Calculated properties

Compound; System; Functional; Remark; Energy cost of removal at the easiest site found, with any ligands abstracted from the surface [eV]
initially bare Si(100), with buckled dimers (p(2×2)), after adsorbing 1.7 N per nm²; removal of one surface atom as Si(g), 1.18 nm² cell; r²SCAN+rVV10; "not checked against measurements; a rebuilt layer, which a real surface needn't reach; an upper bound"; 5.31
0.9 HF nm⁻² on initially bare 4H-SiC(11-20); removal of one surface atom as SiF(g), cell area 1.07 nm²; r²SCAN+rVV10; "not checked against measurements; an upper bound"; 9.25
F-substituted fluorinated rutile GeO2(110) (0.9 O/nm² replaced, 2 F per O, starting from 5.6 terminal and 5.6 bridge-bonded F/nm²); removal of one surface atom as GeF4(g), cell area 1.07 nm²; RPBE//r²SCAN+rVV10; "not checked against measurements; a rebuilt layer, which a real surface needn't reach; an upper bound; sensitive to the slab's thickness"; 1.17
Ge(100)-(2×1) with each dimer capped by two Cl, one per atom, plus 0.8 adsorbed O per nm²; removal of one surface atom as GeO(g), cell area 1.28 nm²; r²SCAN+rVV10; "not checked against measurements; a rebuilt layer, which a real surface needn't reach; an upper bound"; 3.87
OH/H-terminated GaN(10-10) (OH on every top Ga, H on every top N) with 6.1 OH nm⁻² exchanged for Br; removal of one surface atom as GaBr3(g), cell area 0.99 nm²; r²SCAN+rVV10; "not checked against measurements; an upper bound"; 4.97
initially bare diamond(100), with symmetric dimers (2×1), after adsorbing 7.9 HCl per nm²; removal of one surface atom as CCl(g), cell area 1.01 nm²; rev-vdW-DF2//r²SCAN+rVV10; "not checked against measurements; an upper bound; r2SCAN+rVV10's magnetism here may be an artefact"; 9.11
rearranged form of bare monoclinic ZrO2(001), after adsorbing 8.4 HF per nm²; removal of one surface atom as H2O(g), 1.07 nm² cell; r²SCAN+rVV10; "not checked against measurements; a rebuilt layer, which a real surface needn't reach; an upper bound"; 1.02
initially bare Rh(111), after adsorbing 4.0 S per nm²; removal of one surface atom as Rh(g), 0.75 nm² cell; r²SCAN+rVV10; "not checked against measurements; an upper bound; r2SCAN+rVV10's magnetism here may be an artefact"; 7.51
initially bare cubic TaN(100), after adsorbing 20.8 H per nm²; removal of one surface atom as Ta(g), 0.77 nm² cell; rev-vdW-DF2//r²SCAN+rVV10; "not checked against measurements; a rebuilt layer, which a real surface needn't reach; an upper bound; r2SCAN+rVV10's magnetism here may be an artefact; the slab may be too thin; the starting surface has a lower form"; 11.02
iridium (100) surface, bare before adsorption, with 6.8 × 10¹⁴ F atoms/cm² adsorbed; removal of one surface atom as IrF4(g), cell area 1.18 nm²; RPBE//r²SCAN+rVV10; "not checked against measurements; an upper bound"; 3.31
ZrN(100) + 19.1 O/nm² (adsorbed on the bare surface); removal of one surface atom as NO(g), cell area 0.84 nm²; RPBE//r²SCAN+rVV10; "not checked against measurements; a rebuilt layer, which a real surface needn't reach; an upper bound; the slab may be too thin"; 2.06
HF-covered fluorinated anatase TiO2(001) (4.7 terminal F and 3.1 adsorbed HF per nm²); removal of one surface atom as TiF4(g), cell area 1.28 nm²; HSE06//r²SCAN+rVV10; "not checked against measurements; a rebuilt layer, which a real surface needn't reach; an upper bound"; 2.49